formula & symmetry & method & result \\
\hline
tetragonal SrTiTaIr2 & I-4m2 & r2SCAN & density of states at the Fermi level with spin-orbit coupling 0.66 per eV per atom \\
Au3InGa2 & P21/m & r2SCAN & density of states at the Fermi level with spin-orbit coupling 0.31 per eV per atom \\
monoclinic NiAu5Ga4 & C2/m & r2SCAN & density of states at the Fermi level with spin-orbit coupling 0.36 per eV per atom \\
orthorhombic HfPt6Zn5 & Cmmm & r2SCAN & density of states at the Fermi level with spin-orbit coupling 0.20 per eV per atom; spin-orbit-corrected cohesive energy E_coh 4.41 eV/atom \\